Formula; Space group; System; Theory; Result
La1 Pt6 Ti1; #123; -; DFT (r2SCAN); formation energy -0.9 eV per atom
Fe1 O16 Sb1 Ti6; #47; -; r2SCAN+U; "largest atomic moment 4.01 μB; magnetisation 0.00 T; lead of parallel spins over the best other order -9 meV per magnetic atom"
PdGe2O6; P-31m; temperature: 300; Boltzmann equation in PET-MAD, on a structure that the potential relaxed and DFT didn't; "mean lattice thermal conductivity at 300 K by the Boltzmann equation in a learned potential 33.24 W/(m K); lattice thermal conductivity in its best direction at 300 K by the Boltzmann equation in a learned potential 34.02 W/(m K); lattice thermal conductivity in its worst direction at 300 K by the Boltzmann equation in a learned potential 32.84 W/(m K); ratio of the best direction's lattice thermal conductivity to the worst's at 300 K by the Boltzmann equation in a learned potential 1.04; mean lattice thermal conductivity with one isotope of each element at 300 K by the Boltzmann equation in a learned potential 34.90 W/(m K); mean width of the phonons, as a share of their frequency, at 300 K by the Boltzmann equation in a learned potential 0.81 %"
C6 Hf1 Sn1; #186; -; DFT (r2SCAN); net magnetic moment 0.0 μB per atom
LuHfCN; R3m; -; DFT (r2SCAN); volume 13 Å³ per atom
B4 La1 W1; #65; -; DFT (r2SCAN); volume 12 Å³ per atom
Se4 Sn1 Ta2; #166; -; optB86b-vdW; "density 8.34 g/cm³; energy above competing phases -1 meV/atom; states at Fermi level 0.60 per eV per atom"
Cd1 Ga1 Ge1 In1 N4; #7; -; r2SCANh; net magnetic moment 0.0 μB per atom
As3 Ca2 Na11 Sc2; #164; spin-orbit: if heavy; DFT (r2SCAN); resistivity at 300 K of a square wire 8 nm wide in r2SCAN, with any correction for spin-orbit coupling 17.2 μΩ cm
As1 Co1 Te1; #198; (100) surface plane, no spin; DFT (r2SCAN); ionization potential 4.9 eV
Al2 Be1 O9 Ta2; #9; -; DFT (r2SCAN); "density 6.74 g/cm³; energy above competing phases 82 meV/atom; cohesive energy 6.84 eV/atom"
Cr2 Fe1 Te4; #12; -; DFT (r2SCAN); volume 24 Å³ per atom
GeBrCl2; P4/mmm; -; r2SCAN+rVV10; formation energy -0.6 eV per atom
Al1 Be4 Ir1; #216; temperature: 300, grain: 20; r2SCAN+rVV10; "lattice thermal conductivity in its best direction at 300 K by the Boltzmann equation in r2SCAN 30.30 W/(m K); mean lattice thermal conductivity with one isotope of each element at 300 K by the Boltzmann equation in r2SCAN 30.42 W/(m K); share of the heat-carrying phonons' scattering that is by four-phonon collisions at 300 K by the Boltzmann equation in r2SCAN 2.4 %; free path beyond which half of the heat is carried at 300 K by the Boltzmann equation in r2SCAN 122.8 nm; lattice thermal conductivity along a at 300 K by the Boltzmann equation in r2SCAN 30.30 W/(m K); lattice thermal conductivity along b at 300 K by the Boltzmann equation in r2SCAN 30.30 W/(m K)"
Lu5 N4 Y1; #166; -; DFT (PBEsol); formation energy -1.5 eV per atom
Al1 As3 Mg1 Si1; #20; -; DFT (r2SCAN); bulk modulus 69 GPa
Se6 Th1 Zr1; #6; -; r2SCAN+rVV10; volume 27 Å³ per atom
Al1 B3 O6; #62; -; DFT (r2SCAN); formation energy -2.6 eV per atom
monoclinic HfMo2O8; #15; -; DFT (r2SCAN); volume 13 Å³ per atom
O5 W1 Zr1; #85; -; r2SCAN+U; formation energy -2.8 eV per atom
ordered Mg0.5Hg0.5S; #115; -; hybrid DFT (HSE06); "lattice thermal conductivity along a at 300 K by the Boltzmann equation in HSE06 4.11 W/(m K); lattice thermal conductivity along b at 300 K by the Boltzmann equation in HSE06 4.11 W/(m K); lattice thermal conductivity along c at 300 K by the Boltzmann equation in HSE06 2.25 W/(m K); free path beyond which half of the heat is carried at 300 K by the Boltzmann equation in HSE06 13.7 nm; mean lattice thermal conductivity with one isotope of each element at 300 K by the Boltzmann equation in HSE06 3.54 W/(m K); share of the heat-carrying phonons' scattering that is by four-phonon collisions at 300 K by the Boltzmann equation in HSE06 26.7 %"
NaLi2In3Se3S3; P31m; -; r2SCAN+rVV10; bulk modulus 50 GPa
Be5 Cu5 Pt2; #129; -; DFT (r2SCAN); volume 11 Å³ per atom
O2 Si7 Y2; #166; -; DFT (PBEsol); "density 3.37 g/cm³; energy above competing phases 46 meV/atom"
LuScBr4Cl2; C2/m; -; r2SCAN+rVV10; "shear modulus 11 GPa; Young's modulus 29 GPa"
Bi4 La2 Sb2 Sc3 Th1; #12; (131) surface plane; DFT (r2SCAN); work function 3.7 eV
Ag2 Bi1 Li4 Sb1; #115; -; r2SCAN+rVV10; net magnetic moment 0.0 μB per atom
Co1 F4 Na2; #55; -; DFT (r2SCAN); "shear modulus 29 GPa; Young's modulus 76 GPa"
Li2 Mg1 Sb1 Sc1 Sn1; #160; -; hybrid DFT (HSE06); calculated band gap 1.3 eV
ordered Na0.5Li1.5CuSn; #160; -; DFT (r2SCAN); volume 17 Å³ per atom
F4 Li1 Y1; #88; temperature: 100; Boltzmann equation in the hybrid HSE06; "mean lattice thermal conductivity at 100 K by the Boltzmann equation in HSE06 28.23 W/(m K); lattice thermal conductivity in its worst direction at 100 K by the Boltzmann equation in HSE06 26.23 W/(m K); ratio of the best direction's lattice thermal conductivity to the worst's at 100 K by the Boltzmann equation in HSE06 1.23; mean width of the phonons, as a share of their frequency, at 100 K by the Boltzmann equation in HSE06 0.40 %; share of the lattice thermal conductivity that is tunnelling between modes at 100 K by the Boltzmann equation in HSE06 0.00 %"
Al2 C2 Nd1; #164; -; DFT (r2SCAN); "density 5.42 g/cm³; energy above competing phases -20 meV/atom; states at Fermi level 0.22 per eV per atom"